{"compound": "calcium aluminum germanide CaAl2Ge2", "space_group": "P-3m1", "system": "uniaxial strain ε = +0.8% along [0001]", "method": "DFT (LDA)", "electronic DOS in a window of about ±0.2 eV centered on the Fermi energy [states/eV per atom]": 0.117, "strain energy [meV/atom]": 0.432, "uniaxial stress (tension positive) [GPa]": 0.779}